## ordered MgSn0.5Ge0.5O3 (R3), +0.8% [1-100] uniaxial strain
MACE-MPA-0 (machine-learned potential) results
energy relative to the unstrained cell: 0.505 meV/atom
uniaxial stress, positive in tension: 1.853 GPa

## Sc3AlN4 (R-3m), -1% uniaxial strain along [11-20]
DFT-PBEsol results
lattice constant c: 30.25 Å
density: 4.342 g/cm³
mean distance to the nearest neighbour: 2.165 Å
shortest distance from Sc to its first shell of neighbours: 2.205 Å
longest distance from Sc to its first shell of neighbours: 2.220 Å
mean transverse strain: 0.214 %

## TaHfCN (Pmm2)
DFT-PBEsol results
remark: doubtful: it includes the strain energy of another functional's geometry
energy of formation: -0.95 eV per atom

## ordered HfSn0.5Ge0.5O4 (Cmmm), +1% isotropic strain within the (001) plane
DFT-PBEsol results
volume: 11.8 Å³ per atom

## VTe2, sheet
DFT-PBE results
work function: 4.55 eV

## ordered GaP0.5As0.25Sb0.25 (Amm2), -3% [100] uniaxial strain
DFT (r2SCAN) results
volume: 22.5 Å³ per atom

## Si3Sb4 (P63/m)
PET-OMAD-S (machine-learned potential) results
volume: 31.2 Å³ per atom

## Be2Ge (Fm-3m), +0.75% isotropic strain within the (110) plane
DFT-PBEsol results
remark: without LO-TO splitting
top optical phonon: 386 cm⁻¹

## TiSi2O6 (C2)
MACE-MPA-0 (machine-learned potential) results
volume: 15.2 Å³ per atom

## Bi4SeTe5, sheet, +3.6% uniaxial strain in its plane, at right angles to a shortest lattice vector, other dimensions held
HSE06@PBE results
calculated band gap: 1.00 eV

## Li5TaO5 (C2/m)
LAK results
energy of formation: -2.59 eV per atom

## MgReN2 (P63/mmc)
PET-MAD-S 1.6 (machine-learned potential) results
shear modulus (Hill average): 149.3 GPa
Young's modulus (Hill average): 364.2 GPa
elastic constant C11: 456.0 GPa
elastic constant C12: 248.5 GPa
elastic constant C13: 41.54 GPa
elastic constant C33: 416.7 GPa